ordered Al0.5In0.5P0.5As0.5 (I212121) by PBE+D3(BJ) (remark: doubtful: it includes the strain energy of another functional's geometry) => energy of mixing from In2PAs and Al2PAs in the P-4m2 structure -0.585 meV/atom